DFT results

Calculations on Cs5Rb2OCl in Cmc21 with r2SCAN+rVV10 yield an electrons per atom (filled shells, Cl 3p) of 5.8 and a band centre from the Fermi level (filled shells, Cl 3p) of -5.13 eV.
With r²SCAN, we obtain for FeRh$_{4}$Ga$_{5}$ in P4/mmm, #123 an electrons per atom (filled shells, Fe 3d) of 6.8, a band centre from the Fermi level (filled shells, Fe 3d) of -2.49 eV, an electrons per atom (filled shells, Rh 4d) of 8.4, a band centre from the Fermi level (filled shells, Rh 4d) of -3.15 eV, an electrons per atom (filled shells, Ga 4s) of 1.0 and a band centre from the Fermi level (filled shells, Ga 4s) of -8.10 eV.
With r2SCAN+rVV10, we obtain for Tl$_{2}$PbCeS$_{4}$ in P2/m, #10 an electrons per atom (filled shells, Tl 6s) of 1.9, a band centre from the valence band top (filled shells, Tl 6s) of -4.54 eV, an electrons per atom (filled shells, Tl 6p) of 0.9, an electrons per atom (filled shells, Pb 6s) of 1.9, a band centre from the valence band top (filled shells, Pb 6s) of -6.79 eV and an electrons per atom (filled shells, Pb 6p) of 1.5.
Calculations on Ba$_{3}$Eu$_{2}$Si$_{2}$N$_{6}$ in C2/c, #15 with r²SCAN yield an electrons per atom (filled shells, Ba 5p) of 5.9, a band centre from the valence band top (filled shells, Ba 5p) of -13.99 eV, an electrons per atom (filled shells, Eu 5d) of 1.2, a band centre from the valence band top (filled shells, Eu 5d) of -3.42 eV, an electrons per atom (filled shells, Eu 4f) of 6.8 and a band centre from the valence band top (filled shells, Eu 4f) of -0.32 eV.
With r²SCAN, we obtain for Ba$_{3}$CaTc$_{2}$N$_{6}$ in P-3m1, #164 an electrons per atom (filled shells, Ba 5p) of 6.0, a band centre from the valence band top (filled shells, Ba 5p) of -12.80 eV, an electrons per atom (filled shells, Tc 4d) of 4.9, a band centre from the valence band top (filled shells, Tc 4d) of -3.85 eV, an electrons per atom (filled shells, N 2p) of 4.2 and a band centre from the valence band top (filled shells, N 2p) of -2.81 eV.
With r2SCAN+rVV10, we obtain for Al(SH)Se in Cm, #8 an electrons per atom (filled shells, Al 3p) of 1.6, an electrons per atom (filled shells, H 1s) of 0.5, a band centre from the valence band top (filled shells, H 1s) of -5.08 eV, an electrons per atom (filled shells, Se 4p) of 4.6, a band centre from the valence band top (filled shells, Se 4p) of -3.13 eV and an electrons per atom (filled shells, S 3p) of 4.6.
Calculations on Ag$_{3}$TaF$_{8}$ in C222, #21 with r2SCAN+rVV10 yield an electrons per atom (filled shells, Ag 4d) of 9.9, a band centre from the valence band top (filled shells, Ag 4d) of -1.49 eV, an electrons per atom (filled shells, Ta 5d) of 2.0, a band centre from the valence band top (filled shells, Ta 5d) of -6.27 eV, an electrons per atom (filled shells, F 2p) of 5.6 and a band centre from the valence band top (filled shells, F 2p) of -4.46 eV.
With r2SCAN+rVV10, we obtain for PbGdCuSe3 in Cmcm an electrons per atom (filled shells, Pb 6s) of 2.0, a band centre from the valence band top (filled shells, Pb 6s) of -7.67 eV, an electrons per atom (filled shells, Pb 6p) of 1.5, an electrons per atom (filled shells, Gd 5d) of 2.0, an electrons per atom (filled shells, Gd 4f) of 7.1 and a band centre from the valence band top (filled shells, Gd 4f) of -4.90 eV.
Calculations on InIBr$_{4}$ in C2/c, #15 with r2SCAN+rVV10 yield an electrons per atom (filled shells, In 5s) of 0.9, a band centre from the valence band top (filled shells, In 5s) of -6.19 eV, an electrons per atom (filled shells, In 5p) of 1.5, an electrons per atom (filled shells, I 5p) of 4.8, a band centre from the valence band top (filled shells, I 5p) of -1.24 eV and an electrons per atom (filled shells, Br 4p) of 5.3.
With r²SCAN, we obtain for Zr$_{4}$AlC$_{2}$Se in P-6m2, #187 an electrons per atom (filled shells, Se 4p) of 4.6 and a band centre from the Fermi level (filled shells, Se 4p) of -4.60 eV.
Calculations on MgZr$_{2}$As$_{2}$ in P4/mbm, #127 with r²SCAN yield an electrons per atom (filled shells, Zr 4d) of 3.3, a band centre from the Fermi level (filled shells, Zr 4d) of -2.65 eV, an electrons per atom (filled shells, As 4s) of 1.5, a band centre from the Fermi level (filled shells, As 4s) of -11.98 eV, an electrons per atom (filled shells, As 4p) of 3.9 and a band centre from the Fermi level (filled shells, As 4p) of -4.06 eV.
With r2SCAN+rVV10, we obtain for RbLiTlCl$_{3}$ in P2$_{1}$/m, #11 an electrons per atom (filled shells, Rb 4p) of 6.0, a band centre from the valence band top (filled shells, Rb 4p) of -9.20 eV, an electrons per atom (filled shells, Tl 6s) of 1.9, a band centre from the valence band top (filled shells, Tl 6s) of -2.90 eV, an electrons per atom (filled shells, Tl 6p) of 0.8 and an electrons per atom (filled shells, Cl 3p) of 5.7.
Calculations on Sc$_{3}$AsO$_{7}$ in C222$_{1}$, #20 with r²SCAN yield an electrons per atom (filled shells, Sc 3d) of 1.1, a band centre from the valence band top (filled shells, Sc 3d) of -2.74 eV, an electrons per atom (filled shells, As 4s) of 0.6, a band centre from the valence band top (filled shells, As 4s) of -9.49 eV, an electrons per atom (filled shells, As 4p) of 1.1 and a band centre from the valence band top (filled shells, As 4p) of -5.78 eV.
Calculations on LiAg$_{2}$Ge in Fm-3m, #225 with r²SCAN yield an electrons per atom (filled shells, Ag 4d) of 9.8, a band centre from the Fermi level (filled shells, Ag 4d) of -5.17 eV, an electrons per atom (filled shells, Ge 4s) of 1.6, a band centre from the Fermi level (filled shells, Ge 4s) of -8.62 eV, an electrons per atom (filled shells, Ge 4p) of 3.5 and a band centre from the Fermi level (filled shells, Ge 4p) of -3.10 eV.
Calculations on AuNb$_{2}$Te$_{4}$ in P3m1, #156 with r2SCAN+rVV10 yield an electrons per atom (filled shells, Te 5p) of 4.2 and a band centre from the Fermi level (filled shells, Te 5p) of -3.15 eV.
Calculations on WMoTeSe$_{3}$ in P-6m2, #187 with r2SCAN+rVV10 yield an electrons per atom (filled shells, Te 5p) of 4.0, a band centre from the valence band top (filled shells, Te 5p) of -3.27 eV, an electrons per atom (filled shells, Se 4p) of 4.2 and a band centre from the valence band top (filled shells, Se 4p) of -3.94 eV.